First-principles data

formula; symmetry; theory; E_f [eV atom⁻¹]
Ti5CoSi2; P-4m2; PET-OMat-S (machine-learned potential); -0.49